Calculations on crystalline InAlP2 (P-4m2) with 3.4×10²⁰ cm⁻³ of Si impurities at 3.12% Al-site occupancy (ordered alloy, periodic array of neutral dopants, at the undoped r2SCAN lattice, no spin-orbit coupling) with r2SCAN (remark: not checked against measurements) yield a ΔEV on doping (host-core aligned) of -0.012 eV, a fraction of spectral weight preserved at the valence band edge of 99 %, a fraction of the valence band edge state on silicon of 0.1 %, a doping-induced conduction band edge shift (aligned at the host cores) of -0.039 eV, a conduction-band-edge spectral weight after doping of 95 % and a Si contribution to the conduction band minimum of 2.5 %. Calculations on atomic O adsorbed on Co/Si-terminated CoSi(100) precovered with 3.4 CO per nm² (1.17 nm² cell) with rev-vdW-DF2 (remark: this method missed its lab check on clean surfaces) yield a formation energy referenced to gas-phase H2O and H2 of -0.46 eV and a weakening of adsorption relative to the clean surface (positive if weaker) of -0.02 eV. With RPBE, we obtain for C diffusion along the Σ7 (321)[-111] symmetric tilt grain boundary in fcc Au (remark: the same calculation in r2SCAN missed its lab check) a substitutional C energy relative to the most stable C site there of 0.28 eV and an energy difference between interstitial C and the most stable state of C there of 0.00 eV. Calculations on the reactant complex of the gas-phase oxidative addition IrCp + H2O → IrHCp(OH) (triplet) with ωB97X-D3(BJ) yield an O–H distance (bond broken in the reaction) of 0.97 Å, a Mayer bond index of the O-H bond that the reaction cleaves of 0.96, a d(Ir–O) for the bond formed by the reaction of 2.19 Å, a Mayer bond order of the Ir–O bond formed in the reaction of 0.32, a d(Ir–H) for the bond formed by the reaction of 2.65 Å and a Mayer bond order of the Ir–H bond formed in the reaction of 0.00. With HSE06 on r2SCAN geometries, we obtain for an In atom (bonded to 5 O; 2.78 Å from the defect) at an O vacancy with one H 2.7 Å away (charge -1; as H on metal; the missing O was bonded to 1 In, 1 Ga and 1 Zn; the metals nearest to the vacant site are Zn at 1.8 Å, In at 1.8 Å, In at 2.8 Å, In at 2.9 Å and Ga at 3.1 Å) in a-InGaZnO (In:Ga:Zn = 4:2:3) (remark: such values missed their lab check, which had only other elements; a learned potential made the glass; metals trap two of the electrons, and in HSE06 such forms are almost never as stable as charge +1) a ¹¹⁵In C_Q of 371 MHz. Calculations on the reaction N-AlMe(OiPr)* + NH3 + NH3 → N-Al(NH2)(OiPr)* + CH4 + NH3 (co-reactant's ligand exchange; following N-H* + AlMe2(OiPr) → N-AlMe(OiPr)* + CH4; the grafted Al is bonded to one N and one NH2 of the surface) on AlN(10-10) with NH2 on every surface Al and H on every surface N, one per atom (0.93 nm² cell) with rev-vdW-DF2//r2SCAN+rVV10 (remark: r2SCAN+rVV10 missed its lab check on barriers; a higher saddle may lie on the way; the saddle covers only a later part of the step; the saddle covers only part of the step) yield a barrier for the back reaction of the adsorbed products of 2.31 eV. Calculations on the hafnium-phosphorus pair (Hf_Si–P_Si) in beta-silicon nitride [P6_3/m] (charge 0, spin 1/2, about C1 symmetry, nucleus: N with 3 Si at 1.73 to 1.76 Å, 3.17 Å from the atom with the most spin) with HSE06 (remark: this charge is never the stable one) yield a smallest-magnitude principal value of the ¹⁴N hyperfine tensor of 36.0 MHz, a ¹⁴N HFC principal value Aii (second largest in magnitude) of 36.2 MHz, a largest-magnitude principal value of the ¹⁴N hyperfine tensor of 42.5 MHz and a core-polarization contribution to the ¹⁴N isotropic hyperfine coupling constant of -1.29 MHz. With HISS, we obtain for the sulfur-hydrogen pair (S_O–H_i) in monoclinic hafnium oxide [P2_1/c] (on the O site with 3 Hf neighbours at a mean 2.08 Å, net spin 1 μB at charge +2 and 0 μB at charge +1) (remark: it has rearranged away from the named sites; one charge is never the lowest (negative U); the host also self-traps holes; such values missed their lab check) a 0 K emission peak width (FWHM) for capture of a VBM hole by the +1 charge state of 0.49 eV. With PBEsol, we obtain for pseudomorphic Pt on bare cubic TaN(100) (remark: the same calculation in r2SCAN+rVV10 missed its lab check on wetting; a layer relaxed to another structure in this method; includes a change of the substrate itself; a soft, vacancy-free slab, unlike the real crystal) an energy per atom to add ML 3, referenced to strain-free bulk metal of 0.17 eV. Calculations on gaseous SiMeBr (name: bromo(methyl)silicon) with binary-encounter-Bethe (BEB) theory on Hartree-Fock orbitals with an ωB97M-V threshold (remark: this method missed its lab check) yield a maximum total electron-impact ionization cross section of 10.6 Å². With r2SCAN on HSE06 geometries, we obtain for the gallium-hafnium pair (Ga_Al–Hf_Al) in alpha-alumina (charge 0, spin 1/2, about C3 symmetry, nucleus: O with 2 Al at 1.80 Å and 1 Hf at 2.04 Å, 2.42 Å from the atom with the most spin, mean of 3 alike) (remark: this charge is never the stable one; in a test radical the isotropic part was over 25% off the all-electron value) an a_iso(¹⁷O) of -61.5 MHz and an axial component of the ¹⁷O hyperfine tensor, (A∥ − A_iso)/2 of -15.3 MHz. Calculations on an ordered monolayer of the aminosilane C14H16F17NSi (O-H* + R-SiMe2(NMe2) → O-SiMe2R* + HNMe2, R = 1H,1H,2H,2H-perfluorodecyl) on 4H-SiC (0001) bearing a single OH on each uppermost Si atom (2.04 molecules per nm², 1 per cell) with rev-vdW-DF2 (remark: this kind of calculation missed its lab check; on the hexagonally stacked one of this polytype's two terraces; such tilts were far too large; the reference surface relaxed to a lower form) yield a polar angle of the tail axis measured from the substrate normal of 55 deg.